DFT results

Compound	Case	Functional	Remark	Free energy of adsorption with harmonic vibrational contributions at 200 °C and 10 Pa [eV]	Free energy of adsorption with harmonic vibrational contributions at 300 °C and 10 Pa [eV]	Free energy of adsorption with harmonic vibrational contributions at 400 °C and 10 Pa [eV]
Al(CH3CH(CH2)CH3)2(acac) adsorbed on Al/Cu-terminated η2-CuAl(001) (axes b < c < a)	acac: acetylacetonate	optB88-vdW//rev-vdW-DF2	the same calculation in rev-vdW-DF2 missed its lab check on binding energies	-1.11	-0.76	-0.42